With HSEsol, we obtain for Cu2O (space group Cmcm) (remark: doubtful: it includes the strain energy of another functional's geometry) an E − E(Pn-3m) of 98.04 meV per atom.